DFT results

compound & system & method & remark & result \\
\hline
Si(100)-(2×1), with one NH2 and one H on each dimer, and every NH2 on the same side of the row & F atom (in C5H2F6O2; bonded to C; one of 6 alike) of reacted hexafluoroacetylacetone (enol) (inserted into a surface Si-Si bond), coverage 0.85 per nm² & r²SCAN ΔSCF on r²SCAN+rVV10 geometries & not checked against measurements; other products may be lower & core-level F 1s binding-energy shift relative to F bonded to C in gaseous Hhfac, a mean over 6 such atoms -2.29 eV; initial-state part of the F 1s shift (relative to F bonded to C in gaseous Hhfac, a mean over 6 such atoms) -0.81 eV; final-state (screening) part of the F 1s shift (relative to F bonded to C in gaseous Hhfac, a mean over 6 such atoms) -1.48 eV \\
hydroxylated hexagonal La2O3(0001), with 10.0 OH per nm² & F atom (in F5W; bonded to W, and to 2 La of the surface) of the adsorbed product of the step O-H* + WF6 → O-WF5* + HF, coverage 0.83 per nm² & r²SCAN ΔSCF on r²SCAN+rVV10 geometries & not checked against measurements; one of several forms of this termination; the surface is metastable, as it has a lower form; the product may have lower forms; a little less sure, as it converged slowly & ΔBE(F 1s) vs. F bonded to W in WF6(g) -5.43 eV; final-state contribution to the F 1s core-level shift relative to F bonded to W in gas-phase WF6 -1.33 eV \\